Simulation summary

Formula  System  Method  Remark  Peak energy of the proposed reaction pathway with respect to the gaseous reactant [eV]
surface reaction TaI$_5$* → TaI$_4$* + I* over Al-terminated Al$_3$Ta(110) with a preadsorbed I density of 5.7 per nm²  in-plane cell area 1.4 nm²  rev-vdW-DF2  this method missed its lab check on clean surfaces' barriers; the layer rearranges into a higher form than its reference, and a lower one may exist; any barrier to entering the layer is left out; no saddle was found on the path  -0.11
the reaction SiH2I2* → SiHI2* + H* on Si-terminated TaSi2(10-12) precovered with 3.9 N(CH3)2 per nm²  1.53 nm² cell  rev-vdW-DF2  this method missed its lab check on clean surfaces' barriers; the layer rearranges into a higher form than its reference, and a lower one may exist; the barrier may be far too high, as the top wasn't joined to the reactant; any barrier to entering the layer is left out; no saddle, as the path falls straight to the products  0.24
bond scission in Al(C$_2$H$_5$)$_3$* to give Al(C$_2$H$_5$)$_2$* and C$_2$H$_5$* on the CoAl(110) slab terminated by Al and Co and precovered with cobalt at 17.6 atoms/nm²  in-plane cell area 0.91 nm²  RPBE//rev-vdW-DF2  the barrier may be far too high, as the path may not begin at the reactant's lowest pose; may include the slab's own magnetism; the barrier may be far too high, as the top wasn't joined to the reactant; the barrier may be too low, as DFT didn't follow the whole path; no saddle, as the path falls straight to the products  1.32
elementary step SiH$_4$* → SiH$_3$* + H* on Cl-covered Rh(211) with 5.6 preadsorbed Cl atoms per nm²  in-plane cell area 1.07 nm²  optB88-vdW//rev-vdW-DF2  the same calculation in rev-vdW-DF2 missed its lab check on clean surfaces' barriers; any barrier to entering the layer is left out; no saddle, as the path falls straight to the products; the top lies below the separated reactants or products  -0.28